Computed values

At the r2SCAN0 level, chalcopyrite zinc germanium arsenide shows a computed band gap of 1.81 eV. Measurements on ZnGeAs2 (I-42d) find a band gap of 1.15 eV (chalcopyrite, at Γ).

At the r2SCAN+SOC level, TiHg in P4/nmm, #129 shows a net magnetic moment of 0.25 μB/atom.

At the PBEsol level, SrRhAg₂F₈ in I4̄m2, #119 (P = 6 GPa) shows a density of states within about 0.4 eV of the Fermi level of 0.405 states/eV per atom, a spin polarisation near the Fermi level of 67.45 % and a largest spin moment on one atom of 0.771 μB.

According to SCAN, TiSn₂SSe₅ in P3m1, #156 (remark: doubtful: it includes the strain energy of another functional's geometry) has a formation energy of -0.66 eV/atom.

At the PBEsol level, PdNi₃GeSi₃ in R3, #146 (uniaxially strained by -2% along [112̄0]) shows a density of states within about 0.2 eV of the Fermi level of 0.357 states/eV per atom, an energy relative to the unstrained cell of 1.673 meV/atom and a uniaxial stress, positive in tension of -2.200 GPa.

According to WC, Ni₃Ag in Pmm2, #25 has a formation energy of 0.27 eV/atom.

At the PBEsol level, Rb₂SrSn₂S₄ in C2/m, #12 (biaxially strained by +1% in the (001) plane) shows a volume of 29.9 Å³/atom.

According to rSCAN, Cs₄RbAuO₂Se in P4/mmm, #123 has a mean electron effective mass of 0.90 m_e.

According to HSE06, Ta₂Mn₃Al in P4/mmm, #123 has a net magnetic moment of 0.33 μB/atom.

At the LDA level, ScAgSi₂ in P4/nmm, #129 shows a density of states within about 0.2 eV of the Fermi level of 0.478 states/eV per atom.

According to LAK, Li5NBr2 in Immm has a volume of 17.4 Å³/atom.

According to PBEsol, Ni₈Zn in I4/mmm, #139 (uniaxially strained by +2% along [110]) has a net magnetic moment of 0.41 μB/atom.